DFT results

As1 Y1 Zr1 (P4/nmm, no. 129), (100) surface plane, 10.2 Å thick film by MS0 (remark: doubtful: it includes the strain energy of another functional's geometry) => surface energy per unit area 1.41 J/m^2
ScPdP (Pnma), (001) surface, 11.2 Å film by DFT-PBEsol => surface energy per unit area 1.99 J/m^2
Hf1 In2 (Cmmm, no. 65), (010) surface plane, 20.2 Å thick film by DFT-PBEsol => surface energy per unit area 1.28 J/m^2
HgGa2Se2 (C2/m), (010) surface, 9.3 Å film by DFT-r2SCAN (remark: doubtful: it includes the strain energy of another functional's geometry) => surface energy per unit area 0.53 J/m^2
Al4 Co1 Cu1 Ru2 (P4mm, no. 99), (110) surface plane, 8.4 Å thick film by DFT-PBEsol => surface energy per unit area 2.12 J/m^2
Cu1 Rh3 (R-3m, no. 166), (11-20) surface plane, 5.3 Å thick film by DFT (LDA) (remark: doubtful: it includes the strain energy of another functional's geometry) => surface energy per unit area 3.08 J/m^2
Al3 Au4 (I4/mmm, no. 139), (110) surface plane, 9.8 Å thick film by DFT-HSE06 (remark: doubtful: it includes the strain energy of another functional's geometry) => surface energy per unit area 0.70 J/m^2
Cu1 Ni2 Ti1 (P4/mmm, no. 123), (110) surface plane, 4.3 Å thick film by r²SCAN+rVV10 => surface energy per unit area 2.08 J/m^2
Bi1 In3 Te4 (I4/mmm, no. 139), (100) surface plane, 6.2 Å thick film by DFT (LDA) (remark: doubtful: it includes the strain energy of another functional's geometry) => surface energy per unit area 0.28 J/m^2
MgYPt2Si2 (P-3m1), (11-20) surface, 8.4 Å film by DFT-PBEsol => surface energy per unit area 1.55 J/m^2
Rh5 Ti1 (Cmmm, no. 65), (100) surface plane, 7.6 Å thick film by DFT-HSE06 (remark: doubtful: it includes the strain energy of another functional's geometry) => surface energy per unit area 2.70 J/m^2
As1 Se1 Y1 (Pnma, no. 62), (010) surface plane, 7.7 Å thick film by DFT-HSE06 (remark: doubtful: it includes the strain energy of another functional's geometry) => surface energy per unit area 0.86 J/m^2